| compound | space group | system | functional | remark | result |
|---|---|---|---|---|---|
| silicon | - | interstitial Fe atom neighboring substitutional In, charge 0, spin 3/2, about C2v symmetry, nucleus: Si with 4 Si at 2.35 to 2.36 Å, 4.57 Å from the atom with the most spin, mean of 2 alike | DD-PBE0 on HSE06 geometries | the isotropic part lacks core polarization | isotropic part of the ²⁹Si hyperfine tensor -3.65 MHz; axial spin-dipolar term b of the ²⁹Si A-tensor (A∥ = a_iso + 2b) -0.37 MHz |
| amorphous oxide with a metal composition of In:Ga:Zn = 1:3:2 | - | Ga atom (neighbours O at 1.82, 1.85, 1.94 and 1.94 Å; nearest metal Zn at 2.94 Å; 7.2 Å from the defect) at an O vacancy (charge +1; the missing O was bonded to 2 Ga and 1 Zn; nearest metals Zn at 2.0 Å, Ga at 2.3 Å, Ga at 2.4 Å, Ga at 3.0 Å and In at 3.4 Å) | HSE06 on r2SCAN geometries | not checked against measurements; a learned potential made the glass; this method's Ga and In couplings were 30 to 70% too small in two measured radicals; the isotropic part lacks core polarization; this form is never the stable one in HSE06 | isotropic hyperfine parameter for ⁶⁹Ga 44.0 MHz; ⁶⁹Ga principal HFCC (smallest in magnitude) 42.2 MHz; gallium-69 principal hyperfine parameter A of intermediate magnitude 42.3 MHz; ⁶⁹Ga hyperfine coupling A_zz (largest-magnitude principal value) 47.7 MHz |
| wurtzite AlN | P63mc | interstitial Al, charge 0, spin 1/2, about Cs symmetry, nucleus: Al with 4 N at 1.87 to 1.91 Å, 2.83 Å from the atom with the most spin | r2SCAN on HSE06 geometries | the isotropic part lacks core polarization | isotropic ²⁷Al HFCC 19.7 MHz; ²⁷Al anisotropic hyperfine constant b (A∥ = a + 2b) 1.17 MHz |
| cubic boron arsenide | F-43m | N on the As site, charge state -1, 1 unpaired electron, off-center N, free-carrier scattering neglected, defect concentration 1×10²⁰ cm⁻³ | r2SCAN + T-matrix and Boltzmann transport | this method missed its lab check on dopants that give free carriers; leaves out scattering by the defect's spin or reorientation | average mass-only phonon-defect scattering rate at 1.5 THz 0.14 ns⁻¹; average mass-only phonon-defect scattering rate at 2 THz 0.42 ns⁻¹; average mass-only phonon-defect scattering rate at 3 THz 2.0 ns⁻¹; average mass-only phonon-defect scattering rate at 4 THz 6.7 ns⁻¹; average mass-only phonon-defect scattering rate at 6 THz 38 ns⁻¹; average mass-only phonon-defect scattering rate at 8 THz 61 ns⁻¹ |
| In in place of one Mo atom 0.7 Å below the stepped Mo(321) surface | - | - | rev-vdW-DF2 | this method missed its lab check on pure metals; run without spin, though it may be magnetic | substitutional incorporation energy (In source: gaseous InH3 minus 3/2 H2, Mo sink: crystalline Mo) -3.12 eV; segregation energy E_seg with respect to the same type of site at a depth of 4.0 Å (negative if this site is favoured) -2.05 eV |
| beta-Ga2O3 | C2/m | W on Ga's site, on the Ga site with 6 O neighbours at a mean 2.00 Å, net spin 1 μB at charge +2 and 2 μB at charge +1 | DD-r2SCAN | the host also self-traps holes; such values missed their lab check | classical (Franck-Condon) emission energy for radiative hole capture at charge +1 2.43 eV; vertical photoionisation energy for hole release from charge state +2 4.59 eV |
| trisilylamine adsorbed on bare CoSi2(111), ending in a Si-Co-Si trilayer | - | coverage 0.91 per nm², intact | rev-vdW-DF2 | at best metastable, as a reacted form is lower in r2SCAN+rVV10 | closest bonding distance of adsorbate N to surface Si 2.09 Å |
| amorphous In-Ga-Zn oxide (In:Ga:Zn = 1:3:6) | - | O atom (neighbours Ga at 1.76 Å (which has 3 O), In at 2.08 Å (5 O), Zn at 2.11 Å (4 O); 3.23 Å from the defect) at an O vacancy (charge +2; the missing O was bonded to 2 Ga and 2 Zn; nearest metals Zn at 2.4 Å, Ga at 2.4 Å, Zn at 2.5 Å, Ga at 3.0 Å and Zn at 3.1 Å) | r²SCAN | such values missed their lab check; a learned potential made the glass | C_Q(¹⁷O) 4.38 MHz; asymmetry parameter η of the electric field gradient tensor 0.72 |
| alpha-alumina | - | vacancy on the Al sublattice, ground-state configuration in each charge state | DD-r2SCAN | the supercell may bias an open shell's anisotropy; not checked against measurements | min eig(P_ij), elastic dipole tensor, q = -2, E_F − E_VBM = 0 (positive for expansion) 1.7 eV; intermediate principal value of the elastic dipole tensor (positive = expansive) for charge state -2, Fermi level at the VBM 11.7 eV; P_1 in the -2 charge state for E_F = E_v (elastic dipole principal values ordered P_1 ≥ P_2 ≥ P_3, positive for dilatation of the crystal) 13.9 eV |
| B at the Ir/β-Si3N4 coincidence phase boundary, (111) plane of Ir against (0001) plane of β-Si3N4 | - | 1 solute per 1.60 nm², 25:3 surface unit cell match, twist angle 30°, Si3N4 strain 3.2% and 3.2% | r²SCAN | not checked against measurements; an idealized interface, with no sites tried inside the Si3N4 | solute trapping energy at the most stable trap site relative to an interstitial site in bulk Ir, negative if trapped -2.64 eV |
| amorphous carbon-doped silicon oxide (SiCOH) with a methyl/Si molar ratio of two thirds (represented by Si27C18O45H54) | - | one N2 molecule, most stable location in one simulation box, center-to-nearest-atom distance in undisturbed glass: 3.1 Å, shortest contact: N···H 2.91 Å | r2SCAN+rVV10 | not checked against measurements; the glass is a bond-switching model | ΔE_sol (free gas → dissolved state, negative if exothermic) -0.19 eV; solution-energy zero-point correction ΔE_ZPE 0.01 eV |
| one Sr atom on free-standing monolayer h-BN with a 21.8° tilt boundary of pentagons and heptagons, with B-B bonds | - | - | HSE06+rVV10 on r2SCAN+rVV10 geometries | the same calculation in r2SCAN+rVV10 missed its lab check | depth of the deepest binding site below the free-atom energy (positive if bound) 0.44 eV; saddle-point energy for permeation relative to the free atom 6.47 eV; energy at the global minimum site vs. adatom on the pristine sheet -0.20 eV; energy relative to an adatom on the pristine sheet at the transition state for passing through 6.70 eV |
| amorphous HfO2 with 6.7 OH per nm² | - | reaction O-H* + MoO2Cl2 → O-MoO2Cl* + HCl at a full inhibitor layer of (dimethylamino)trimethylsilane (bound by SiMe3(NMe2) + H* → SiC3H9* + C2H7N; 2.5 per nm²), less one molecule per cell,, 1.19 nm² cell | r2SCAN+rVV10 | one patch of a glass that a learned potential made | Bader charge of the reacting O atom at the transition state -1.20 e; Bader charge of the reacting H atom at the transition state 0.57 e; Bader charge of the reacting Mo atom at the transition state 2.60 e; Bader charge of the reacting Cl atom at the transition state -0.70 e |
| O2 interstitial in amorphous In2O3 | - | mean over sites beside voids | DD-PBE0 | a learned potential made the glass; not checked against measurements, and a related check on crystals missed | effective correlation energy U_eff 0.22 eV |
| a-Ga-Zn-O (cation ratio Ga:Zn = 2:1) | - | O atom (neighbours Ga at 1.86 Å (which has 4 O), Ga at 1.86 Å (4 O), Ga at 1.99 Å (4 O); 2.73 Å from the defect) at an O vacancy (charge +1; the missing O was bonded to 2 Ga and 1 Zn; nearest metals Zn at 1.6 Å, Ga at 1.7 Å, Ga at 3.1 Å, Ga at 3.3 Å and Ga at 3.3 Å) | HSE06 on r2SCAN geometries | a learned potential made the glass; this form is never the stable one in HSE06 | s-projected atomic spin population (PAW sphere) 0.013 electrons; p-orbital spin population in the atom's PAW sphere 0.046 electrons |
| diffusion of the interstitial O along the Σ5 (310)[001] symmetric tilt grain boundary in CsCl-type NiAl | - | - | r²SCAN | not checked against measurements | segregation energy referenced to the identical defect in bulk NiAl (negative values favor segregation) -2.10 eV |
| Sb/Ti(0001) (single adatom) | - | prior to any reaction with the substrate | GGA-PBEsol | the same calculation in r2SCAN+rVV10 missed its lab check; the program warned about an electronic state; the slab's magnetism may be an artefact | binding energy relative to the free atom (positive = bound) 4.84 eV |
| 4H-SiC | P63mc | vacancy of C, on the quasi-cubic site of C, net spin 1 μB at charge -1 and 0 μB at charge -2 | HSE | one charge is never the lowest (negative U); this level is far from its measurements; such barriers missed their lab check, and real ones can be far lower | classical electron trapping barrier from configuration-coordinate potential energy curves, defect charge -1 before capture 0.04 eV; Marcus-theory energy barrier to electron capture, initial charge -1 0.02 eV; ΔE_b for h⁺ capture (Marcus), initial charge state -2 1.61 eV |
| amorphous InGaZnO4 of low density (5.24 g/cm³) | - | O atom (bonded to 1 In and 2 Ga at 1.86 to 2.03 Å), defect-free, quenched sample 4 | LAK on r2SCAN geometries | such values missed their lab check; a learned potential made the glass | C_Q(¹⁷O) 4.77 MHz |
| pseudomorphic Rh on 1L-WS2 | - | - | rev-vdW-DF2 | the same calculation in r2SCAN+rVV10 missed its lab check on wetting | formation energy per atom of monolayer 1 relative to the unstrained bulk metal (negative = wetting) 2.02 eV; film growth energy per atom for monolayer 2, referenced to the relaxed bulk metal 0.79 eV; film growth energy per atom for monolayer 3, referenced to the relaxed bulk metal 0.52 eV; formation energy of the first monolayer per unit area, from the bulk metal and the bare substrate 3.70 J m⁻²; −E_ads per atom for the first monolayer, relative to free atoms (positive = bound) 4.09 eV |
| the gas-phase reaction SnH3(NHtBu) → SnH3(NH2) + Me2C=CH2 | - | - | CCSD(T)//PBE0-D3(BJ) | not checked against measurements | ΔH^‡(298 K), single step 272.9 kJ mol⁻¹ |
| HfO2:Er (Pca2₁, 18.8% cation-site substitution, 4.69% of O sites vacant for charge balance) | - | at zero stress, single quasirandom Hf26Er6O61 supercell without domain walls, tensor axes: 1 long axis, 3 along P (P = 0 in fluorite) | r²SCAN | not checked against measurements; the polar phase is strongly distorted | elastic stiffness coefficient c44 (Voigt notation) 74 GPa; elastic stiffness coefficient c55 (Voigt notation) 59 GPa; elastic stiffness coefficient c66 (Voigt notation) 82 GPa |
| Si dangling bond backed by two Si and one Ge near the SiO2/Si0.75Ge0.25(110) interface, with the Si0.75Ge0.25 strained to Si | - | 0.8 Å into the Si0.75Ge0.25 from interface 2, total charge 0, reaction: Si• + H2 → Si-H + H | HSE | one path at one site in one model; the released atom ends up bonded, not free; this method missed its lab check | ΔE_IS vs. DB⁰ + H2(g) 0.23 eV; transition-state energy relative to the isolated neutral dangling bond and gas-phase H2 1.22 eV; energy of the final state with respect to the neutral dangling bond plus free H2 0.87 eV; ΔE_rxn (separated reactants → separated products) 1.22 eV |
| the reaction NH3* → NH2* + H* on Rh(111) precovered with 1.9 (Cp) per nm² | - | 1.57 nm² cell | RPBE//rev-vdW-DF2 | the clean surface's cell may differ in width | change in apparent activation energy relative to the clean surface, both measured from the gas phase 0.15 eV |